{"compound": "CsGaTe2", "space_group": "C2/c", "system": "(11-1) surface, ending in Cs over Te and Cs2Te2, from the bulk band edges", "method": "DFT-HSE06", "CBM depth below vacuum [eV]": 2.58}
{"compound": "Rb2SnAs2(130) surface", "space_group": "Ibam", "system": "Rb termination above half a plane of As and As, from the bulk band edges", "method": "r2SCAN+rVV10", "CBM depth below vacuum [eV]": 1.37}
{"compound": "HP-Bi2O3", "space_group": "P31c", "system": "(10-10) surface, ending in O over O and BiO, from the bulk band edges", "method": "DFT-r2SCAN", "CBM depth below vacuum [eV]": 3.06}
{"compound": "Y2VO4(PO4)", "space_group": "I-4m2", "system": "(310)-oriented surface, O (out of YVO2) termination above O, O, YP and O, from the bulk band edges", "method": "DFT-r2SCAN", "CBM depth below vacuum [eV]": 4.43}